Simulation summary

According to harmonic transition-state theory on optB88-vdW//rev-vdW-DF2, SiH3CH3* → SiH2CH3* + H* on F-precovered, Si-terminated tetragonal MoSi2(112) (14.5 F/nm²) (cell cross-section 1.24 nm^2) (remark: the same calculation in rev-vdW-DF2 missed its lab check on clean surfaces' barriers; the layer has a lower arrangement that the search missed; the surface itself rearranges; the layer rearranges into a higher form than its reference, and a lower one may exist; may include a further rebuilding of the surface) has a log10 γ (reaction probability per gas-phase collision with the surface, no blocking by the layer, 300 °C) of -7.9.

At the harmonic transition-state theory on RPBE//rev-vdW-DF2 level, the reaction MoCp(CO)2(NO)* → MoCp(CO)2* + NO* on Mo(110) precovered with 1.1 (Cp) per nm² (cell cross-section 1.75 nm^2) (remark: only an estimate, as no saddle converged; may be too fast, as any rise to the separated fragments isn't counted) shows a log10 γ (reaction probability per gas-phase collision with the surface, no blocking by the layer, 300 °C) of 0.0.

According to harmonic transition-state theory on rev-vdW-DF2, the reaction HCl* → Cl* + H* on Rh(111) precovered with 6.0 N per nm² (1.01 nm² cell) (remark: this method missed its lab check on clean surfaces' barriers; the layer has a lower arrangement that the search missed; the layer rearranges into a lower form than its reference; any barrier to entering the layer is left out) has a log10 γ (reaction probability per gas-phase collision with the surface, no blocking by the layer, 300 °C) of 0.0.

At the harmonic transition-state theory on RPBE//rev-vdW-DF2 level, iodine transfer to the surface (TiI4* → TiI3* + I*) on Si-terminated C54-TiSi2(111) with an initial Ti adatom density of 17.6 nm⁻² (cell cross-section 1.36 nm^2) (remark: may be too fast, as any rise to the separated fragments isn't counted) shows a log10 of the fraction of gas-phase collisions with the surface that lead to reaction at 300 °C of 0.0.

According to harmonic transition-state theory on rev-vdW-DF2, the reaction Si3H8* → SiH3SiH2SiH2* + H* on Ru/Si-terminated CsCl-type RuSi(110) (remark: this method missed its lab check on barriers; the surface itself rearranges; it probably has a faster way to split) has a log10 of the fraction of gas-phase collisions with the surface that lead to reaction at 300 °C of 0.0.

At the harmonic transition-state theory on rev-vdW-DF2 level, AlH2I* → AlH2* + I* on Al/Ir-terminated IrAl(110) (remark: this method missed its lab check on barriers; the barrier may be far too high, as the path may not begin at the reactant's lowest pose; the saddle is mainly another motion than the bond's breaking) shows a log10 of the fraction of gas-phase collisions with the surface that lead to reaction at 300 °C of 0.0.

According to harmonic transition-state theory on RPBE//rev-vdW-DF2, the reaction SiBrI3* → SiI3* + Br* on Si-terminated TiSi(210) (axes b < c < a) (remark: it probably has a faster way to split; no saddle was found on the path) has a log10 of the fraction of gas-phase collisions with the surface that lead to reaction at 300 °C of 0.0.

According to harmonic transition-state theory on r2SCAN+rVV10//rev-vdW-DF2, bond scission in Al(CH3)3* to give Al(CH3)2* and CH3* on Al-terminated θ-CuAl2(001) with a pre-existing acac adlayer of 1.6 ligands per nm² (1.83 nm² cell, acac: acetylacetonate) (remark: the same calculation in rev-vdW-DF2 missed its lab check on clean surfaces' barriers; may be too fast, as any rise to the separated fragments isn't counted) has a log10 γ (reaction probability per gas-phase collision with the surface, no blocking by the layer, 300 °C) of 0.0.